- Hf3TiIr12 (P4/mmm), neutral C interstitial, 32-atom cell: vdW-DF3-opt1 density of states within about 0.4 eV of the Fermi energy 0.568 states/eV per atom
- tetragonal Mg6AuZn (I4/mmm), (100) surface, 11.4 Å film: mBEEF work function 4.0 eV
- rhombohedral Sc8AsP3Se4 (R-3m): r²SCAN+D3(BJ) theoretical band gap 0.0 eV
- rhombohedral ScHfN2 (R-3m): PET-OMat-S (machine-learned potential) bulk modulus B0 223 GPa
- tetragonal CaLaCo4P4 (P4/mmm), (101) surface, 10.6 Å film: PBEsol surface energy γ 1.4 J/m²
- Hf6Zr2CN7 (Pmmm): PBEsol density of states within about 0.4 eV of the Fermi energy 0.274 states/eV per atom
- tetragonal Sr4PtAg (P4/mmm), neutral point defect Va_Sr, 24-atom cell, from the pure elements: SG4 (remark: doubtful: it includes the strain energy of another functional's geometry) defect formation enthalpy ΔHf 0.9 eV
- tetragonal V2MoSi2 (P4/mbm): r²SCAN-L density of states within about 0.4 eV of the Fermi energy 0.798 states/eV per atom